Computed values

Cu self-diffusion along the Σ27 (115)[1-10] symmetric tilt grain boundary in fcc Cu; DFT-PBEsol (remark: the same calculation in r2SCAN missed its lab check; may depend on the cell's width); self-interstitial migration barrier along [55-2] (Cu) 0.67 eV